- Bi2O2Te [I4/mmm], +3% shear strain between [100] and [001]: HSE06 theoretical minimum direct band gap 1.723 eV, strain energy Es 1.532 meV/atom, shear stress τ 0.806 GPa
- Cu1 S2 Tl1 [P-4m2]: r²SCAN formation enthalpy -0.32 eV atom⁻¹ [experimental value: Cu1 S2 Tl1 (phase not stated): formation enthalpy = -93.6 kJ/mol (298 K, EMF)]
- F1 H4 Na5 [R-3m], biaxially strained by -0.5% in the (0001) plane: DD-r²SCANH theoretical Eg 6.46 eV
- germanium(IV) selenide (GeSe2) [P-3m1]: r²SCAN+rVV10 density ρ 5.548 g cm⁻³, average distance from each atom to its closest neighbor 2.558 angstrom, lattice parameter a 3.598 angstrom, c-axis length 6.156 angstrom, shortest Ge nearest-neighbor distance 2.558 angstrom [experimental value: GeSe2 (amorphous): density = 4.16 g/cm³ (293 K)]